| crystal | space group | method | remark | result |
|---|---|---|---|---|
| hexagonal Y2ZnN2S | P63/mmc | DFT-r2SCAN | - | volume 18.1 Å³ per atom |
| Li4CdP2 | R3m | G0W0 from r2SCAN (with r2SCAN's spin-orbit coupling added) | - | computed least direct gap by G0W0 with spin-orbit coupling 2.04 eV; computed excess of the least direct gap over the band gap by G0W0 with spin-orbit coupling 0.00 eV |
| cubic Li6Co7Al16 | Fm-3m | DFT-r2SCAN | - | width of the hyperbolic range of photon energy 0.00 eV; chroma C* 10; lightness L* 67; redness a* 4; yellowness b* -10; least plasma energy over polarisations 2.92 eV |
| monoclinic GaAlV2O8 | Cm | DFT-PBE | without LO-TO splitting | highest zone-center phonon frequency 972 cm⁻¹ |